Calculated properties

Formula & System & Functional & Remark & Result \\
\hline
amorphous Ga-Zn oxide (Ga:Zn = 1:2) & Ga atom (bonded to 4 O; 3.19 Å from the defect) at an O vacancy (charge +2; the missing O was bonded to 3 Zn; nearest metals Zn at 1.8 Å, Zn at 1.9 Å, Ga at 3.0 Å, Ga at 3.1 Å and Ga at 3.2 Å) & LAK on r²SCAN geometries & such values missed their lab check; a learned potential made the glass; includes a lasting rearrangement of the glass; the sign means little, as η is near 1 & quadrupole interaction constant C_Q of the ⁷¹Ga nucleus -16.6 MHz \\
amorphous multicomponent oxide with In, Ga and Zn cations in a mole ratio of 1:3:2 & Ga atom (bonded to 4 O; 3.75 Å from the defect) at an O vacancy holding one H (charge -1; as H on metal; the missing O was bonded to 2 Ga and 1 Zn; nearest metals Ga at 1.6 Å, Zn at 1.7 Å, Ga at 1.9 Å, Ga at 2.9 Å and Zn at 3.4 Å) & r2SCAN & such values missed their lab check; a learned potential made the glass; it may ionize in a larger cell; metals trap two of the electrons, and in HSE06 such forms are almost never as stable as charge +1 & quadrupole interaction constant C_Q of the ⁷¹Ga nucleus 20.7 MHz; quadrupolar asymmetry 0.07 \\
amorphous In-Ga-Zn oxide (In:Ga:Zn = 1:1:2) & Ga atom (bonded to 4 O; 3.81 Å from the defect) at an O vacancy holding two H (charge +2; as one H on metal and a hydroxyl; the missing O was bonded to 1 Ga and 2 Zn; nearest metals Ga at 1.9 Å, Zn at 2.0 Å, Zn at 2.5 Å, Ga at 3.3 Å and Zn at 3.4 Å) & r2SCAN & such values missed their lab check; a learned potential made the glass & quadrupole interaction constant C_Q of the ⁷¹Ga nucleus 10.0 MHz; quadrupolar asymmetry 0.15 \\
amorphous gallium-zinc oxide (1:1 Ga:Zn) & Ga atom (with a share of the trapped electrons; neighbours O at 1.87, 1.88 and 2.10 Å; nearest metal Zn at 2.62 Å; 1.49 Å from the defect) at an O vacancy (charge 0; the missing O was bonded to 1 Ga and 2 Zn; nearest metals Ga at 1.5 Å, Zn at 1.6 Å, Zn at 1.8 Å, Zn at 2.9 Å and Zn at 3.8 Å) & HSE06 on r²SCAN geometries & such values missed their lab check; a learned potential made the glass; the sign means little, as η is near 1 & quadrupole interaction constant C_Q of the ⁷¹Ga nucleus -29.5 MHz; quadrupolar asymmetry 1 \\
amorphous gallium-zinc oxide (2:1 Ga:Zn) & Ga atom (bonded to 4 O; 3.18 Å from the defect) at interstitial H (charge -1; as H on metal; nearest metals Ga at 1.6 Å, Zn at 1.8 Å, Ga at 2.9 Å, Ga at 3.2 Å and Zn at 3.2 Å) & LAK on r²SCAN geometries & such values missed their lab check; a learned potential made the glass; usually not the lowest form at this charge & quadrupole interaction constant C_Q of the ⁷¹Ga nucleus 11.8 MHz \\
amorphous multicomponent oxide with In, Ga and Zn cations in a mole ratio of 3:1:1 & Ga atom (bonded to 4 O; 3.63 Å from the defect) at an O vacancy (charge +2; the missing O was bonded to 1 In, 1 Ga and 1 Zn; nearest metals In at 2.1 Å, Ga at 2.1 Å, Zn at 2.4 Å, In at 3.2 Å and Ga at 3.3 Å) & LAK on r²SCAN geometries & such values missed their lab check; a learned potential made the glass & quadrupole interaction constant C_Q of the ⁷¹Ga nucleus 16.8 MHz \\
amorphous Ga2O3 & Ga atom (bonded to 4 O; 3.18 Å from the defect) at interstitial H (charge +1; as a hydroxyl; nearest metals Ga at 2.3 Å, Ga at 2.4 Å, Ga at 2.4 Å, Ga at 2.5 Å and Ga at 2.9 Å) & LAK on r²SCAN geometries & such values missed their lab check; a learned potential made the glass & quadrupole interaction constant C_Q of the ⁷¹Ga nucleus 25.0 MHz \\
amorphous Ga-Zn oxide (Ga:Zn = 5:1) & Ga atom (bonded to 4 O; 3.74 Å from the defect) at interstitial H (charge -1; as a hydroxyl; nearest metals Ga at 2.4 Å, Zn at 2.5 Å, Zn at 2.5 Å, Ga at 2.6 Å and Ga at 2.7 Å) & HSE06 on r²SCAN geometries & such values missed their lab check; a learned potential made the glass; metals trap two of the electrons; includes a lasting rearrangement of the glass & quadrupole interaction constant C_Q of the ⁷¹Ga nucleus 10.7 MHz \\